{"formula": "hydroxylated wz-ZnO(0001) (5.6 μ-OH nm⁻²)", "case": "O atom (bonded to H and C, and to Zn of the surface; accepting an H bond from O, donating an H bond to O) of intact adsorbed EtOH, surface coverage 0.92 nm⁻²", "xc": "r²SCAN ΔSCF on r²SCAN+rVV10 geometries", "remark": "the slab has an unscreened polarization field; at best metastable, as a reacted form is lower; a bond of the surface opens", "core-hole screening contribution to the O 1s BE shift relative to the substrate signal [eV]": 1.26}
{"formula": "alpha-quartz silica", "case": "fluorine–vacancy complex (F_{O}–V_{Si}), charge +1, atom: O with 2 O at 1.42 to 1.49 Å, part of the defect", "xc": "r²SCAN ΔSCF", "remark": "such values missed their lab check", "final-state contribution to the O 1s core-level shift relative to the perfect crystal [eV]": -0.71}
{"formula": "Al₂O₃ on SiO₂ (both amorphous)", "case": "O atom (bonded to 1 Si at 1.64 Å and 1 Al at 1.68 Å with an angle of 129°; 3.5 Å from the defect's centre; 0.7 Å into the amorphous SiO2 from the interface) at interstitial H (charge +1; 1.5 Å into the amorphous SiO2 from the interface) in a stack", "xc": "PBEsol ΔSCF on HSE06 geometries", "remark": "atoms' shifts narrowly missed their lab check; one small model of the interface; includes a wider rearrangement of the stack; includes this model's interface dipole", "core-hole screening part of the oxygen 1s XPS peak shift from the mean position inside the defect-free amorphous Al₂O₃ layer [eV]": 0.27}